Computed values

HSE06 run on Zn2Pt2IrNiTa2 (C222, no. 21) (remark: without LO-TO splitting) finished: top zone-centre optical mode = 225 1/cm